{"formula": "a-InGaZnO (In:Ga:Zn = 2:1:3)", "case": "O atom (bonded to 3 In and 1 Zn; 2.52 Å from the defect) at an O vacancy holding one H (charge +1; as H on metal; the missing O was bonded to 1 In and 2 Zn; nearest metals Zn at 2.0 Å, Zn at 2.2 Å, In at 2.5 Å, Zn at 3.0 Å and In at 3.1 Å)", "xc": "HSE06 on r2SCAN geometries", "remark": "such values missed their lab check; a learned potential made the glass; the sign means little, as η is near 1", "nuclear quadrupole coupling constant C_Q of ¹⁷O [MHz]": -1.90}
{"formula": "a-InGaZnO (In:Ga:Zn = 1:1:2)", "case": "O atom (bonded to 1 In, 1 Ga and 1 Zn; 3.68 Å from the defect) at interstitial H (charge +1; as a hydroxyl; nearest metals Zn at 2.2 Å, Zn at 2.4 Å, Zn at 2.5 Å, Ga at 2.5 Å and In at 2.7 Å)", "xc": "HSE06 on r2SCAN geometries", "remark": "such values missed their lab check; a learned potential made the glass", "nuclear quadrupole coupling constant C_Q of ¹⁷O [MHz]": 5.23}
{"formula": "amorphous In-Ga-Zn oxide (In:Ga:Zn = 1:3:6)", "case": "O atom (bonded to 1 Ga and 3 Zn at 1.93 to 2.05 Å), defect-free, quenched sample 3", "xc": "LAK on r2SCAN geometries", "remark": "such values missed their lab check; a learned potential made the glass", "nuclear quadrupole coupling constant C_Q of ¹⁷O [MHz]": 2.40}
{"formula": "amorphous form of Ga2O3", "case": "O atom (bonded to 3 Ga; 3.26 Å from the defect) at an O vacancy (charge 0; the missing O was bonded to 3 Ga; nearest metals Ga at 1.1 Å, Ga at 1.7 Å, Ga at 2.6 Å, Ga at 3.1 Å and Ga at 3.5 Å)", "xc": "HSE06 on r2SCAN geometries", "remark": "such values missed their lab check; a learned potential made the glass", "nuclear quadrupole coupling constant C_Q of ¹⁷O [MHz]": 6.86}
{"formula": "a-InGaZnO (In:Ga:Zn = 1:3:2)", "case": "O atom (bonded to 1 In, 1 Ga and 1 Zn; 3.44 Å from the defect) at interstitial H (charge +1; as a hydroxyl; nearest metals Ga at 2.5 Å, Zn at 2.6 Å, Zn at 2.6 Å, Zn at 2.7 Å and Zn at 2.7 Å)", "xc": "r2SCAN", "remark": "such values missed their lab check; a learned potential made the glass", "nuclear quadrupole coupling constant C_Q of ¹⁷O [MHz]": 2.20, "electric field gradient asymmetry parameter": 0.75}
{"formula": "a-InGaZnO4 model prepared by cooling at 3 K/ps", "case": "O atom (bonded to 1 In, 1 Ga and 1 Zn at 1.87 to 2.15 Å), sample 3, generated by quenching, no defect introduced", "xc": "LAK on r2SCAN geometries", "remark": "such values missed their lab check; a learned potential made the glass", "nuclear quadrupole coupling constant C_Q of ¹⁷O [MHz]": 5.06}
{"formula": "amorphous indium gallium oxide with an atomic In:Ga ratio of 2:1", "case": "O atom (bonded to 1 In and 2 Ga; to 2 In and 2 Ga without the defect; 3.50 Å from the defect) at interstitial H (charge +1; as a hydroxyl; nearest metals Ga at 2.4 Å, In at 2.4 Å, Ga at 2.6 Å, Ga at 2.6 Å and In at 2.8 Å)", "xc": "r2SCAN", "remark": "such values missed their lab check; a learned potential made the glass; includes a lasting rearrangement of the glass", "nuclear quadrupole coupling constant C_Q of ¹⁷O [MHz]": -3.18, "electric field gradient asymmetry parameter": 0.85}
{"formula": "amorphous indium zinc oxide with an atomic In:Zn ratio of 1:1", "case": "O atom (bonded to 3 In and 1 Zn at 1.97 to 2.50 Å), sample 1, generated by quenching, no defect introduced", "xc": "r2SCAN with semicore states", "remark": "such values missed their lab check; a learned potential made the glass", "nuclear quadrupole coupling constant C_Q of ¹⁷O [MHz]": -2.45}
{"formula": "a-InGaZnO (In:Ga:Zn = 3:2:1)", "case": "O atom (bonded to 2 In and 1 Ga; 3.56 Å from the defect) at interstitial H (charge +1; as a hydroxyl; nearest metals In at 2.6 Å, Ga at 2.6 Å, In at 2.8 Å, In at 3.1 Å and In at 3.1 Å)", "xc": "LAK on r2SCAN geometries", "remark": "such values missed their lab check; a learned potential made the glass; includes a lasting rearrangement of the glass", "nuclear quadrupole coupling constant C_Q of ¹⁷O [MHz]": 4.90}
{"formula": "amorphous indium zinc oxide with an atomic In:Zn ratio of 2:1", "case": "O atom (bonded to 2 In and 2 Zn at 2.01 to 2.32 Å), sample 1, generated by quenching, no defect introduced", "xc": "r2SCAN with semicore states", "remark": "such values missed their lab check; a learned potential made the glass", "nuclear quadrupole coupling constant C_Q of ¹⁷O [MHz]": 2.63}
{"formula": "a-InGaZnO (In:Ga:Zn = 3:1:2)", "case": "O atom (bonded to 2 In and 2 Zn; 2.97 Å from the defect) at interstitial H (charge +1; as a hydroxyl; nearest metals Zn at 2.3 Å, Zn at 2.3 Å, In at 2.6 Å, In at 2.9 Å and In at 3.0 Å)", "xc": "HSE06 on r2SCAN geometries", "remark": "such values missed their lab check; a learned potential made the glass", "nuclear quadrupole coupling constant C_Q of ¹⁷O [MHz]": -2.08}
{"formula": "amorphous In-Ga-Zn oxide (In:Ga:Zn = 3:1:1)", "case": "O atom (bonded to 3 In; 2.85 Å from the defect) at an O vacancy holding one H (charge -1; as H on metal; the missing O was bonded to 3 In; nearest metals In at 1.8 Å, In at 1.9 Å, In at 2.1 Å, Ga at 3.5 Å and In at 3.7 Å)", "xc": "LAK on r2SCAN geometries", "remark": "such values missed their lab check; a learned potential made the glass; it may ionize in a larger cell; metals trap two of the electrons, and in HSE06 such forms are almost never as stable as charge +1", "nuclear quadrupole coupling constant C_Q of ¹⁷O [MHz]": 4.62}
{"formula": "amorphous indium zinc oxide with an atomic In:Zn ratio of 1:3", "case": "O atom (bonded to 2 In and 2 Zn; 3.74 Å from the defect) at an O vacancy holding one H (charge +1; as H on metal; the missing O was bonded to 2 In and 2 Zn; nearest metals Zn at 1.8 Å, Zn at 2.3 Å, In at 2.5 Å, In at 2.6 Å and Zn at 2.8 Å)", "xc": "r2SCAN", "remark": "such values missed their lab check; a learned potential made the glass", "nuclear quadrupole coupling constant C_Q of ¹⁷O [MHz]": -1.68, "electric field gradient asymmetry parameter": 0.80}
{"formula": "a-InGaZnO (In:Ga:Zn = 10:1:1)", "case": "O atom (bonded to 2 In and 1 Ga; 2.76 Å from the defect) at an O vacancy holding one H (charge +1; as H on metal; the missing O was bonded to 3 In and 1 Zn; nearest metals In at 2.1 Å, In at 2.2 Å, Zn at 2.4 Å, In at 2.8 Å and In at 3.4 Å)", "xc": "HSE06 on r2SCAN geometries", "remark": "such values missed their lab check; a learned potential made the glass", "nuclear quadrupole coupling constant C_Q of ¹⁷O [MHz]": 4.51}
{"formula": "a-InGaZnO (In:Ga:Zn = 2:2:1)", "case": "O atom (bonded to 3 Ga at 1.85 to 2.04 Å), sample 6, generated by quenching, no defect introduced", "xc": "r2SCAN with semicore states", "remark": "such values missed their lab check; a learned potential made the glass; the sign means little, as η is near 1", "nuclear quadrupole coupling constant C_Q of ¹⁷O [MHz]": 5.16}
{"formula": "a-InGaZnO (In:Ga:Zn = 4:2:3)", "case": "O atom (bonded to 2 In and 2 Zn at 2.09 to 2.16 Å), sample 3, generated by quenching, no defect introduced", "xc": "LAK on r2SCAN geometries", "remark": "such values missed their lab check; a learned potential made the glass; the sign means little, as η is near 1", "nuclear quadrupole coupling constant C_Q of ¹⁷O [MHz]": -1.76}